Simulation summary

electron-impact cracking of GeFBr₃ gas to GeFBr₂⁺ + Br + 2e⁻ by B2GP-PLYP-D3(BJ)//ωB97X-D3(BJ) (remark: not checked against measurements) => 0 K thermochemical limit for the reaction 11.67 eV